Relaxed structures from a DFT study of S on O's site near the interface of amorphous Al2O3 on monolayer MoS2

They can include metastable forms and reference structures, such as a clean host or a free molecule. Learned potentials proposed many of the starting structures, and made any amorphous part.

A periodic cell (Al60H8Mo16O94S32), relaxed in r2SCAN+rVV10:
210
Lattice="12.6898 0 0 0 10.9897 0 0 0 19.6064" pbc="T T T"
S 3.597 1.843 1.518
S 6.757 1.844 1.514
S 9.926 1.842 1.512
S 1.993 4.585 1.524
S 5.175 4.59 1.512
S 8.338 4.594 1.506
S 11.523 4.591 1.495
S 0.421 7.346 1.49
S 3.6 7.334 1.512
S 6.755 7.345 1.52
S 9.915 7.353 1.502
S 2.024 10.08 1.536
S 5.178 10.083 1.534
S 8.336 10.084 1.522
S 11.48 10.082 1.536
S 0.383 1.848 1.59
Mo 11.516 6.431 3.037
Mo 2.009 0.934 3.078
Mo 5.177 0.93 3.08
Mo 8.34 0.931 3.073
Mo 11.498 0.919 3.091
Mo 0.404 3.695 3.096
Mo 3.591 3.675 3.075
Mo 6.759 3.675 3.074
Mo 9.936 3.688 3.059
Mo 2.003 6.426 3.063
Mo 5.177 6.416 3.076
Mo 8.342 6.424 3.065
Mo 0.398 9.165 3.064
Mo 3.602 9.156 3.083
Mo 6.762 9.169 3.09
Mo 9.919 9.17 3.088
S 0.409 1.847 4.645
S 3.595 1.842 4.628
S 6.761 1.847 4.639
S 9.925 1.865 4.616
S 2.006 4.604 4.634
S 5.177 4.585 4.636
S 8.351 4.593 4.628
S 11.504 4.633 4.608
S 0.407 7.334 4.614
S 3.588 7.325 4.637
S 6.762 7.33 4.639
S 9.939 7.329 4.619
S 1.99 10.069 4.594
S 5.175 10.089 4.646
S 8.343 10.094 4.649
S 11.512 10.075 4.646
H 2.002 10.711 6.626
H 8.821 6.199 6.833
H 9.157 0.493 7.139
O 11.552 3.413 7.105
H 3.188 2.201 7.277
O 2.268 2.57 7.387
O 2.282 10.932 7.527
O 9.409 1.312 7.579
O 4.95 1.967 7.706
O 8.745 6.606 7.707
O 12.304 0.591 7.834
O 11.733 6.444 7.77
O 0.854 8.83 7.816
O 10.64 9.029 7.815
Al 11.097 1.947 7.881
O 1.192 5.275 7.946
O 6.801 4.466 8.008
O 4.023 4.716 7.955
Al 12.149 4.701 8.085
Al 0.896 7.076 8.243
Al 1.245 1.313 8.294
Al 2.399 4.079 8.33
O 5.725 7.055 8.349
Al 10.319 7.414 8.266
O 2.847 7.496 8.283
O 4.618 9.834 8.342
Al 12.107 9.797 8.3
Al 5.406 3.523 8.382
Al 2.65 9.341 8.414
Al 5.359 0.527 8.604
Al 7.22 6.025 8.552
Al 4.13 6.345 8.624
O 7.101 0.756 9.119
Al 5.737 8.665 9.116
O 7.37 9.084 9.148
O 0.438 2.741 9.249
Al 8.804 1.544 9.342
O 10.447 2.361 9.48
O 2.173 1.157 9.767
O 11.693 4.687 9.816
O 10.209 7.031 10.045
O 0.392 7.231 9.956
O 2.724 3.884 10.057
O 2.345 9.689 10.143
O 12.219 9.833 10.068
O 9.517 0.087 10.162
O 5.351 3.319 10.192
O 4.79 0.702 10.298
O 7.64 6.136 10.277
Al 7.958 10.222 10.315
O 4.198 6.068 10.386
Al 11.759 6.253 10.526
O 7.951 2.48 10.645
Al 1.688 2.616 10.628
Al 11.706 3.006 10.583
Al 3.168 0.199 10.843
O 5.143 8.551 10.845
Al 6.213 1.763 10.936
Al 1.016 8.642 10.987
Al 11.137 10.856 10.982
Al 4.141 4.401 11.077
Al 8.862 7.252 11.237
O 12.146 1.269 11.425
Al 3.882 7.415 11.523
O 8.518 8.96 11.469
O 6.879 0.028 11.601
Al 6.93 5.459 11.74
O 2.252 7.658 11.746
O 0.49 3.364 11.827
O 10.438 3.524 11.952
Al 5.598 9.879 11.984
O 2.521 1.708 12.111
Al 8.765 2.982 12.075
O 5.406 4.858 12.319
O 12.025 5.842 12.303
O 3.914 10.41 12.344
O 0.006 8.774 12.426
O 2.913 4.359 12.611
O 10.462 10.549 12.631
O 5.932 2.192 12.737
O 7.832 6.688 12.666
O 10.204 7.52 12.653
Al 0.614 1.578 12.85
O 7.754 4.232 12.752
Al 9.508 9.112 12.899
Al 11.902 7.478 13.119
O 8.763 1.665 13.238
Al 1.073 4.38 13.196
Al 10.956 4.653 13.167
O 4.236 7.014 13.282
O 6.137 9.075 13.436
Al 3.185 2.692 13.648
O 1.326 0.057 13.701
Al 10.251 0.856 13.797
Al 6.066 3.889 13.79
Al 3.07 10.771 13.805
Al 7.068 1.38 13.897
Al 3.376 5.603 14.006
O 11.908 1.49 14.109
O 1.437 2.79 14.138
Al 8.167 5.802 14.154
O 12.187 4.256 14.335
O 1.57 5.649 14.338
Al 4.867 8.256 14.332
O 9.678 4.822 14.355
O 8.956 9.068 14.52
O 3.72 1.231 14.625
O 4.294 3.924 14.564
O 6.606 5.366 14.834
O 11.843 7.11 14.87
O 3.572 9.425 14.876
O 6.77 0.065 15.021
O 6.882 2.758 14.974
Al 7.273 9.325 15.011
Al 0.215 10.9 15.068
O 11.588 9.791 15.196
O 9.65 0.484 15.362
Al 12.547 2.755 15.442
Al 0.136 5.595 15.669
O 3.767 6.09 15.734
O 5.932 8.303 15.708
O 8.568 6.625 15.754
Al 9.888 4.292 16.122
Al 10.252 6.942 16.056
Al 12.459 8.426 16.11
Al 9.873 9.812 16.143
O 1.152 9.6 16.159
O 0.491 1.238 16.253
O 10.77 2.776 16.302
Al 4.076 1.427 16.374
Al 4.257 4.467 16.426
O 0.635 4.043 16.532
Al 2.869 9.521 16.489
O 11.072 5.497 16.593
Al 7.063 5.61 16.639
Al 6.957 2.876 16.749
O 0.937 6.99 16.666
O 8.093 9.746 16.7
Al 9.785 1.402 16.832
O 3.309 2.951 16.758
Al 6.981 0.149 16.904
O 8.301 4.222 16.867
O 10.776 8.334 16.922
O 5.676 1.447 17.035
Al 2.659 6.671 17.018
O 5.832 4.234 17.091
O 3.022 0.178 17.181
O 8.102 1.566 17.324
Al 5.54 8.15 17.399
O 3.596 8.184 17.409
Al 1.963 3.723 17.587
Al 1.365 0.729 17.663
O 10.443 10.988 17.659
O 6.387 6.743 17.802
O 2.891 5.165 17.884
O 5.81 9.891 17.885
H 11.282 10.837 18.129
H 5.204 10.316 18.503
O 1.553 2.295 18.569
O 0.329 10.748 18.632
H 0.608 10.05 19.225
H 0.993 2.298 19.374

A periodic cell (Al120H16Mo32O187S65, charge +2), relaxed in HSE06+D3(BJ):
420
Lattice="12.6898 10.9897 0 -12.6898 10.9897 0 0 0 19.6064" pbc="T T T"
S -1.056 4.453 1.544
S 0.531 7.202 1.543
S 0.504 1.716 1.609
S -4.238 4.448 1.556
S 2.108 4.448 1.57
S -5.821 7.192 1.566
S -2.66 7.209 1.557
S 3.712 7.189 1.559
S 6.871 7.194 1.576
S -10.57 9.935 1.561
S -7.397 9.94 1.558
S -4.235 9.942 1.568
S -1.096 9.943 1.593
S 2.125 9.943 1.582
S 5.29 9.942 1.576
S 8.452 9.939 1.571
S -8.986 12.697 1.551
S -5.816 12.693 1.564
S -2.645 12.69 1.58
S 3.7 12.692 1.578
S 6.867 12.688 1.568
S 10.038 12.689 1.561
S -7.403 15.438 1.562
S -4.232 15.438 1.567
S -1.051 15.437 1.57
S 2.107 15.428 1.597
S 5.279 15.43 1.568
S -2.657 18.192 1.568
S 0.531 18.181 1.552
S 3.708 18.169 1.557
S -1.095 20.924 1.582
S 0.503 12.701 1.652
Mo -2.642 3.543 3.089
Mo 3.698 3.532 3.099
Mo 0.52 3.554 3.114
Mo -4.233 6.276 3.096
Mo -1.06 6.288 3.075
Mo 2.115 6.285 3.09
Mo 5.284 6.271 3.109
Mo -8.978 9.013 3.089
Mo -5.817 9.027 3.104
Mo -2.66 9.026 3.12
Mo 0.511 9.021 3.095
Mo 3.711 9.011 3.105
Mo 6.875 9.028 3.114
Mo 10.031 9.028 3.121
Mo -10.572 11.782 3.087
Mo -7.408 11.775 3.094
Mo -4.24 11.772 3.107
Mo -1.076 11.764 3.135
Mo 2.12 11.777 3.122
Mo 5.284 11.774 3.113
Mo 8.453 11.772 3.103
Mo 11.619 11.769 3.107
Mo -5.82 14.523 3.106
Mo -2.644 14.533 3.11
Mo 0.521 14.541 3.148
Mo 3.701 14.518 3.121
Mo 6.871 14.521 3.104
Mo -4.234 17.264 3.107
Mo -1.058 17.277 3.092
Mo 2.117 17.273 3.103
Mo 5.286 17.26 3.105
Mo 0.512 20.011 3.09
S 0.525 1.706 4.634
S -4.225 4.445 4.637
S -1.066 4.485 4.612
S 2.115 4.464 4.639
S -5.816 7.192 4.639
S -2.642 7.186 4.632
S 0.523 7.191 4.627
S 3.696 7.184 4.644
S 6.871 7.192 4.647
S -10.579 9.929 4.587
S -7.408 9.944 4.634
S 2.108 9.913 4.609
S -8.992 12.687 4.622
S -5.828 12.69 4.643
S -2.658 12.7 4.642
S 6.875 12.693 4.647
S 10.046 12.703 4.624
S -7.41 15.429 4.644
S -4.234 15.435 4.65
S 5.293 15.433 4.65
S -1.071 15.478 4.636
S -2.643 18.181 4.641
S 0.528 18.19 4.635
S 3.705 18.183 4.64
S -1.058 20.93 4.644
S -4.243 9.944 4.655
S -1.064 9.925 4.659
S 5.285 9.94 4.651
S 8.452 9.95 4.658
S 0.523 12.689 4.668
S 3.707 12.684 4.652
S 2.123 15.457 4.662
H -10.607 10.753 6.535
H 1.699 10.708 6.602
H -4.333 6.947 6.769
H -4.363 18.058 6.774
H -3.883 12.658 6.943
H 8.823 13.122 6.965
O -1.256 3.549 7.236
O -1.296 14.474 7.242
O 2.218 2.622 7.344
H 3.193 13.186 7.332
H -9.511 13.298 7.299
O 2.28 13.579 7.397
O -10.434 10.933 7.468
O 2.053 10.956 7.46
O -1.057 6.552 7.723
O -4.142 6.849 7.709
O 9.312 12.82 7.729
O -7.976 13.051 7.746
O -0.97 17.471 7.736
O -4.167 17.872 7.701
O -2.12 20.014 7.666
O -0.43 0.671 7.771
O -2.184 9.152 7.762
O -0.475 11.667 7.838
O -3.386 12.593 7.758
O 0.659 8.901 7.884
O 4.891 12.867 7.854
Al -1.569 2.07 7.987
O 3.844 4.81 7.986
O 1.054 5.348 8.044
Al -1.64 13.005 8.017
O -6.061 15.585 7.981
O 3.978 15.717 8.009
O 1.17 16.308 8.034
O 0.767 19.903 7.992
O 6.72 15.478 8.076
Al -0.561 15.736 8.119
Al -0.738 20.889 8.13
Al 1.261 1.348 8.23
Al -0.682 4.858 8.162
Al -2.461 7.531 8.213
Al 0.826 18.094 8.229
Al -2.433 18.411 8.153
O 2.797 18.541 8.24
Al 0.713 7.143 8.292
O 2.627 7.567 8.269
Al -0.743 9.908 8.278
Al 1.197 12.361 8.254
Al -7.452 14.629 8.347
Al 2.216 4.096 8.367
Al -10.018 9.388 8.375
Al 2.413 9.402 8.41
O -8.095 9.89 8.381
O 4.211 9.874 8.373
Al 5.347 14.472 8.424
Al 2.344 15.051 8.405
O 5.512 7.138 8.474
O -6.99 7.154 8.493
Al -5.518 6.036 8.61
Al 7.05 6.132 8.55
Al -7.49 11.628 8.634
Al 4.075 17.364 8.633
Al 3.872 6.419 8.673
Al 5.36 11.395 8.734
O 6.629 9.806 9.094
O -5.848 12.094 9.091
O 0.473 2.777 9.212
Al 5.302 8.745 9.171
O 0.47 13.851 9.195
Al -7.109 8.721 9.333
O 6.974 12.17 9.346
Al -4.131 12.436 9.389
Al 8.729 12.73 9.44
O -2.039 2.049 9.737
O -10.448 12.129 9.691
O 2.098 12.097 9.748
O -2.013 12.985 9.777
O -1.099 15.745 9.817
O -1.134 4.736 9.886
O -2.596 7.185 9.91
O 9.307 11.107 9.945
O -2.574 18.045 9.915
O 0.244 18.342 9.941
O -0.733 20.992 9.949
O 0.175 7.297 10.004
O 2.686 3.887 10.058
O -10.405 9.699 10.112
O -0.622 10.035 10.08
O -7.438 14.455 10.149
O 2.739 14.755 10.092
O -5.796 9.381 10.236
O 2.134 9.592 10.231
O -3.364 11.05 10.188
O 5.325 14.328 10.235
O -5.155 17.337 10.248
O -5.087 6.188 10.32
Al 7.729 10.463 10.29
O -7.847 11.625 10.414
O 3.988 17.041 10.386
Al 0.669 20.017 10.412
O 3.721 6.261 10.46
O 4.757 11.475 10.477
Al -1.06 17.322 10.537
Al 1.709 2.567 10.586
O -4.713 13.595 10.608
Al -0.897 3.099 10.682
Al -1.189 6.318 10.736
Al 10.978 11.315 10.715
Al 1.606 13.553 10.654
Al -0.898 14.139 10.652
Al -1.607 11.342 10.788
Al -6.516 12.979 10.798
O 8.083 13.664 10.806
O -7.984 8.54 10.863
O 4.819 8.64 10.881
Al 0.54 8.809 10.908
Al 3.016 11.125 10.862
Al -9.529 11.224 10.899
Al 6.264 12.915 10.948
Al 4.044 4.562 11.067
Al -4.467 10.104 11.116
Al 4.096 15.379 11.09
Al -3.811 18.408 11.143
Al -3.744 7.145 11.327
O 8.277 9.062 11.253
O -0.297 1.207 11.363
O -0.216 12.411 11.412
Al 3.426 7.662 11.558
Al 3.721 18.302 11.583
Al -7.048 9.941 11.742
O 0.524 14.642 11.741
Al -5.744 16.649 11.745
O 0.566 3.317 11.787
Al -5.809 5.59 11.79
O -3.51 8.837 11.844
Al 5.4 10.116 11.842
O 6.87 11.205 11.767
O 1.984 18.219 11.781
O -5.656 11.167 12.003
Al -3.897 14.099 12.034
O -2.203 14.57 11.954
O -2.111 3.432 12.111
O -2.482 6.157 12.081
O 1.744 7.922 12.109
O -10.102 12.722 12.056
O 2.48 12.69 12.127
O 5.393 5.071 12.234
O -0.15 5.705 12.254
O -0.646 8.436 12.337
O -8.76 10.415 12.344
Al 8.852 14.143 12.264
O 5.345 15.981 12.304
O -0.959 17.076 12.298
O -2.336 19.103 12.289
O 3.693 10.357 12.397
O 10.296 10.901 12.367
O -2.065 10.847 12.494
O 2.9 4.426 12.58
Al 9.334 9.464 12.639
O -6.808 13.338 12.568
O 2.95 15.335 12.631
O -4.614 17.752 12.636
S 1.196 19.399 12.58
O -4.943 6.8 12.736
O 5.802 13.308 12.71
O -4.94 15.345 12.665
Al 0.677 1.645 12.806
O 7.675 15.322 12.796
Al 0.697 12.544 12.936
Al 0.995 4.469 13.081
Al -1.748 4.917 13.09
Al 0.437 7.172 13.116
Al -2.136 9.14 13.061
O 3.972 7.163 13.242
O -6.504 9.026 13.186
O -3.88 12.804 13.184
Al 1.137 15.358 13.203
Al -1.7 15.728 13.159
Al -0.902 18.773 13.209
O 5.982 9.199 13.268
O 4.058 18.097 13.348
O 8.717 12.802 13.41
O -11.296 11.148 13.65
Al -5.646 12.279 13.586
Al -9.5 13.747 13.564
Al 3.229 13.693 13.606
Al -6.591 14.889 13.645
O 1.281 11.013 13.731
Al -2.407 12.028 13.715
Al 10.266 12.015 13.713
Al -9.57 10.872 13.781
Al 6.962 12.414 13.8
Al 6.025 14.93 13.754
Al 3.012 10.842 13.884
O -0.739 1.515 14.001
Al 3.365 5.635 13.958
O 1.454 2.893 14.082
Al -4.603 5.765 14.131
O 1.541 5.898 14.112
O -0.74 12.556 14.108
O 1.471 13.786 14.117
Al 3.367 16.593 14.078
Al -4.475 16.793 14.118
Al -7.801 8.426 14.176
Al 4.73 8.411 14.193
O -0.527 4.337 14.299
O -3.069 4.81 14.319
O 8.817 9.269 14.277
O -0.467 15.272 14.291
O -2.991 15.807 14.333
O 1.577 16.657 14.296
O 4.338 3.958 14.435
O -0.665 20.381 14.351
O -3.291 8.689 14.459
O 4.294 14.914 14.54
O -8.957 12.323 14.57
O -0.655 7.126 14.655
O 3.683 12.278 14.669
O -6.059 16.366 14.74
O -6.18 5.363 14.845
Al -5.237 9.195 14.75
Al 7.124 9.38 14.786
O -9.091 9.534 14.849
O -5.784 10.957 14.777
O -5.826 13.676 14.77
O -0.956 17.951 14.797
O 3.492 9.502 14.922
O -1.044 9.73 14.854
Al -12.512 10.897 14.882
O 6.66 11.102 14.919
O 6.764 13.762 14.925
Al 0.183 10.925 15.103
O -2.956 11.411 15.208
Al -0.148 2.805 15.348
O 10.044 11.33 15.301
Al -0.141 13.775 15.432
O -6.703 8.325 15.512
O 5.843 8.307 15.52
Al 0.146 16.576 15.602
Al 0.007 5.617 15.661
O 3.631 5.946 15.743
O -4.226 6.601 15.722
Al -2.556 7.106 15.743
O -4.085 17.666 15.679
Al -0.156 19.382 15.829
O 3.674 16.933 15.854
Al -2.818 4.349 16.05
Al -0.199 8.357 15.974
Al -2.727 9.778 16.007
Al -2.402 17.923 16.002
O 0.368 1.217 16.142
Al 9.608 9.79 16.086
Al -2.789 15.284 16.094
O 1.058 20.683 16.131
O -1.946 2.806 16.213
Al 4.339 4.385 16.225
O 1.07 9.622 16.166
O -1.928 13.759 16.228
O 0.461 12.253 16.262
Al -8.652 12.447 16.328
Al 4.403 15.385 16.306
O -1.702 5.656 16.412
Al -9.885 9.568 16.418
O -4.505 9.672 16.421
Al 4.014 12.48 16.438
O 0.627 4.08 16.452
Al 2.789 9.545 16.535
O 7.926 9.719 16.539
Al -5.721 13.793 16.535
O 0.647 15.053 16.482
O 0.925 18.042 16.489
O -1.888 19.51 16.547
Al -5.619 5.616 16.625
O 0.918 6.983 16.593
Al -5.678 11.063 16.617
O -1.642 16.497 16.64
Al -5.635 16.558 16.551
O 3.313 3.022 16.722
O -1.832 8.347 16.747
Al -2.894 12.35 16.683
Al 9.842 12.369 16.739
Al 6.989 13.87 16.674
O -4.4 15.183 16.743
O -4.384 4.211 16.823
Al 6.871 11.152 16.772
O -6.999 12.374 16.821
O 3.322 14.064 16.842
O 5.642 12.46 17.023
O -6.825 15.16 16.959
Al 2.594 6.618 17.059
O -9.746 11.221 17.09
O -4.581 12.483 17.111
O 8.114 12.494 17.063
O 5.882 15.202 17.128
Al 2.598 17.673 17.079
Al 5.482 8.131 17.224
Al -7.163 8.164 17.195
O 2.944 11.218 17.195
O -9.122 8.218 17.277
O 3.549 8.153 17.332
O -2.164 10.958 17.465
Al 1.934 3.778 17.564
O 6.342 6.737 17.629
Al -11.437 11.712 17.555
Al 1.929 14.848 17.641
O -6.373 6.769 17.698
O -6.799 9.874 17.683
O 5.718 9.868 17.738
O 10.246 10.946 17.699
Al 1.31 11.805 17.711
O 2.656 5.24 18.083
H -1.416 10.809 18.066
H 11.107 10.756 18.104
O 2.509 16.359 18.177
O 1.474 2.297 18.45
H -7.275 10.303 18.398
H 5.224 10.225 18.48
O -12.429 10.787 18.604
O 1.496 13.378 18.57
O 0.31 10.804 18.666
H 0.572 21.108 19.208
H 1.018 2.272 19.308
H 0.606 10.163 19.307
H 1.035 13.37 19.426
